We ran DFT (r2SCAN) on CoSi2 [Fm-3m] (fluorite-type structure, in tension along [111], other stresses relaxed) (remark: the structure may change to another form before the highest stress) and found that its distance between the Si-Si neighbours that the load stretches most (at 22.5% tensile strain) is 3.095 Å. We ran DFT (r2SCAN) on cubic Si [Fd-3m] (constant hydrostatic P = −2 GPa, tension ∥ [111], other σ<sub>ij</sub> relaxed, σ and ε referenced to the state under P alone) and found that its distance between the Si-Si neighbours that the load stretches most (at 12.5% tensile strain) is 2.631 Å, its distance between the Si-Si neighbours that the load stretches most (at 15% tensile strain) is 2.703 Å, its distance between the Si-Si neighbours that the load stretches most (at 17.5% tensile strain) is 2.784 Å and its distance between the Si-Si neighbours that the load stretches most (at 20% tensile strain) is 2.871 Å.